Computed values

## cubic MgO2
a photodiode's simulation (drift-diffusion, with HSE06's gap and AMSET on r2SCAN's bands) results
η × f_3dB: 0.00 GHz
photodiode quantum efficiency (QE) at 193 nm: 0.00 %